At the DFT (PBEsol) level, InNi2Sm2 (space group Cmmm) shows an energy of formation of -0.36 eV per atom.
At the SevenNet-l3i5 (machine-learned potential) level, MnRh2Se4 (space group C2/m) shows an energy of formation of -0.38 eV per atom.
According to HSE06 hybrid DFT, MnBPb (space group P2_1/m) (remark: doubtful: the cells may be in different spin or electronic states, so their differences needn't come from the stated change) has an energy of formation of 0.24 eV per atom.
According to PET-OMAD-S (machine-learned potential), Pb6S2SeTe3 (space group Pmmm) has an energy of formation of -0.40 eV per atom.
According to DFT (PBEsol), Al4NP2As (space group Pm) has an energy of formation of -0.59 eV per atom.
According to DFT (PBEsol), CoRuV6 (space group Pm-3) has an energy of formation of -0.23 eV per atom.
According to r2SCAN meta-GGA, NiCu3 (space group P6_3/mmc) has an energy of formation of 0.04 eV per atom.
At the r²SCAN+D3(BJ) level, BiAsSb2S3Te3 (space group Pm) shows an energy of formation of -0.15 eV per atom.
As measured, Co9Se8 (Fm-3m) has a formation enthalpy of -617.6 kJ/mol (298.15 K, direct synthesis calorimetry). According to OFR2, pentlandite-type Co9Se8 (remark: doubtful: it includes the strain energy of another functional's geometry) has an energy of formation of -0.30 eV per atom.
At the r2SCAN meta-GGA level, ordered SrAu5Al0.5Ga0.5 (space group P-4m2) (remark: doubtful: it includes the strain energy of another functional's geometry) shows an energy of formation of -0.48 eV per atom.
At the PET-OMat-S (machine-learned potential) level, Ni2MnAs (space group P4/mmm) shows an energy of formation of -0.16 eV per atom.
At the r2SCAN meta-GGA level, MnGe (space group P6/mmm) (spins ferromagnetic) shows an energy of formation of -0.11 eV per atom.